Calculated properties

At the r2SCAN meta-GGA level, Cu3SeSCl2 (C2) shows a cell volume per atom of 21.2 Å³/atom. According to r2SCAN meta-GGA, IrZr2P (001) (P21/m) (14.1 Å film) has a mean NN distance of 2.580 Å, a film thickness (nucleus to nucleus) of 12.74 Å and a minimum nearest-neighbour distance of 2.480 Å. According to MACE-MPA-0 (machine-learned potential), neutral Mo_Hf in MoTiHfSi6 (P2) (36-atom cell, from the pure elements) has a ΔEf of -0.29 eV. According to rev-vdW-DF2, AlPd3 (I4/mcm) has a D(E) averaged from about 0.4 eV below to about 0.4 eV above EF of 0.575 states/eV per atom. At the PET-OMat-S (machine-learned potential) level, ZnSnBi2 (I-42d) shows an elastic modulus C44 of 20.93 GPa, a polycrystalline Poisson's ratio ν (Hill average) of 0.317, a polycrystalline longitudinal elastic wave velocity vl of 2.801 km s⁻¹, a polycrystalline shear wave velocity of 1.451 km s⁻¹ and an elastic Debye temperature θD of 146.0 K. At the SCAN+rVV10 level, neutral V_As in AlB2P2As (Cmc21) (72-atom cell, from the pure elements) (remark: doubtful: it includes the strain energy of another functional's geometry) shows a ΔEf of 3.40 eV. According to DFT-LDA, WN2 (11-20) (P6422) (6.8 Å film) has a work function of 5.14 eV. At the HSE06 hybrid DFT level, neutral In_Pd in In2PdZr (P4/mmm) (32-atom cell) shows a D(E) averaged from about 0.4 eV below to about 0.4 eV above EF of 0.325 states/eV per atom. At the PET-MAD-S 1.6 (machine-learned potential) level, SnNaF2Cl (001) (P21/m) (7.7 Å film) shows a surface energy γ of 0.13 J/m². According to HISS, Cd_Ca (4-fold site) in Sn3Ca5H (Fmmm) (1 in 20) has a D(E) averaged from about 0.4 eV below to about 0.4 eV above EF of 0.297 states/eV per atom. At the r2SCAN meta-GGA level, BaAg2GeSe3S (Cm) shows a mean nearest-neighbour distance of S of 2.222 Å and a mean nearest-neighbour distance of Se of 2.361 Å. According to r2SCAN+SOC, In2PtZr (P4/mmm) has a calculated band-gap energy of 0.00 eV. At the rMS-RPBEl level, YScAl2O6 (Pmn21) (remark: doubtful: it includes the strain energy of another functional's geometry) shows a ΔEf of -3.16 eV/atom. According to HSE06 hybrid DFT, the (11-20) surface of HfZrAsP (P-6m2) (3.7 Å film) has a calculated band-gap energy of 0.00 eV. At the r2SCAN meta-GGA level, Ag2SrTe2 (11-20) (P-3m1) (13.9 Å film) shows an ionization potential (IP) of 4.57 eV. According to DFT (PBEsol), the (110) surface of TiMnRhGe (F-43m) (6.3 Å film) has a mean NN distance of 2.503 Å, a film thickness (nucleus to nucleus) of 4.439 Å and a minimum nearest-neighbour distance of 2.463 Å.